Calculated properties

Compound & Symmetry & Case & Theory & Remark & Result \\
\hline
As$_2$GaIn$_2$Sb & No. 156 & - & r²SCAN & - & density of states N(E) averaged over approximately E$_F$ ± 0.4 eV 0.060 states/eV per atom \\
YSc7N8 & P2/m & - & PBEsol & - & unit-cell edge length a 5.543 Å; b 3.199 Å; c 10.61 Å \\
Al$_2$InN$_3$ & No. 36 & - & HSE06 & - & computed largest E$_g$ near the Fermi energy 3.343 eV; computed ε(lowest unoccupied) − ε(highest occupied) 3.343 eV \\
O$_4$TaV(100) surface & No. 65 & 9.9 Å thin film & SevenNet-l3i5 (machine-learned potential) & - & surface energy γ 1.30 J m⁻² \\
Ag$_4$InY & No. 216 & neutral V$_\text{In}$ center, 24-site supercell, all Δμ = 0 relative to the elemental phases & PW91 & doubtful: it includes the strain energy of another functional's geometry & defect formation enthalpy ΔH$_f$ 1.93 eV \\
LiMg$_2$Pt(110) surface & No. 225 & 4.5 Å thin film & PBE & - & density of states N(E) averaged over approximately E$_F$ ± 0.2 eV 0.546 states/eV per atom \\
Br$_2$Hg$_3$Te$_2$ & No. 199 & Bi$_\text{Te}$ center, 1 of 8 replaced & PBEsol & doubtful & net spin magnetization integrated over the cell 0.500 μ_B; largest local spin magnetic moment μ$_{spin}$ 0.087 μ_B \\
CNNbTa & No. 160 & Zr$_\text{Nb}$ center, 1 of 7 replaced & PET-OMat-S (machine-learned potential) & - & energy of substitution -1.38 eV \\
FeSeTe & No. 31 & - & r²SCAN & - & D$_{calc}$ 7.721 g/cc; nearest-neighbor distance averaged over all atoms 2.448 Å; unit-cell edge length a 3.744 Å; b 5.011 Å; c 6.016 Å; mean bond length at the Te site for 3-fold coordination 2.506 Å \\
Co3Ag & I4/mmm & (100) surface, 5.5 Å film & PW91 & - & work function Φ 4.29 eV \\
NbWS4 & P-6m2 & Sb substituting for S (next to 3 Nb), 25% Sb & PBE+D3(BJ) & - & unit-cell edge length a 3.171 Å; c 13.06 Å; mean distance between the dopant and its 3 nearest neighbours 2.992 Å; volumetric strain based on volume per atom 5.367 % \\
cristobalite-type germanium(IV) oxide(001) surface & No. 92 & 5.5 Å thin film & PBEsol & - & electron affinity χ 6.04 eV \\
MoSSe$_3$Ti & No. 156 & neutral V$_\text{Se}$ center (site 5 of 6), 36-site supercell, all Δμ = 0 relative to the elemental phases & vdW-DF-cx & doubtful: it includes the strain energy of another functional's geometry & defect formation enthalpy ΔH$_f$ 3.23 eV \\
N$_3$Sc$_2$V(10-10) surface & No. 164 & 10.5 Å thin film & LDA & - & work function Φ 3.16 eV \\
AlCdInO$_4$ & No. 160 & Si$_\text{Al}$ center, 1 of 4 replaced & PBE & - & energy of substitution 1.40 eV \\
Co$_2$Fe$_3$ & - & (0001) film, slab thickness ca. 8 Å, Miller indices {111} in the underlying cubic lattice, Ni substitution at the outermost Co positions & r²SCAN & - & work function Φ 4.43 eV \\
Br$_8$Cs$_4$FeLi & No. 123 & neutral V$_\text{Cs}$ center, 28-atom supercell & PBE0 & doubtful & net spin magnetization integrated over the cell 7 μ_B \\
N$_3$TaTiW & No. 156 & neutral W$_\text{Ti}$ center, 24-atom supercell & r²SCAN & - & density of states N(E) averaged over approximately E$_F$ ± 0.4 eV 0.195 states/eV per atom \\
LiSbTe$_2$(10-10) surface & No. 164 & 14.8 Å thin film & PBE & - & electron affinity χ 4.09 eV \\
C15 ZrMo2 & Fd-3m & neutral Mo-on-Zr antisite, 24-atom cell, Mo-rich & LDA & doubtful: it includes the strain energy of another functional's geometry & defect formation enthalpy ΔH$_f$ 1.74 eV \\
rock-salt indium mononitride(001) surface & - & 11.6 Å thin film & CHGNet 0.3.0 (machine-learned potential) & - & surface energy γ 0.19 J m⁻² \\
hexagonal-diamond germanium(0001) surface & No. 194 & 6.7 Å layer with hydrogen surface passivation & PET-OMAD-S (machine-learned potential) & - & surface formation energy with respect to the bulk and H$_2$ molecules 0.265 J m⁻² \\
BiGeSb$_3$SnTe$_8$ & No. 6 & - & PBE & - & mixing enthalpy with respect to Pm Ge$_2$BiSb$_3$Te$_8$ and Pm Sn$_2$BiSb$_3$Te$_8$ 2.919 meV/atom \\
Al$_2$Ga$_3$InN$_6$ & No. 156 & neutral V$_\text{Ga}$ center (site 2 of 3), 36-atom supercell & PBE+D3(BJ) & - & net spin magnetization integrated over the cell 3 μ_B; largest local spin magnetic moment μ$_{spin}$ 0.724 μ_B \\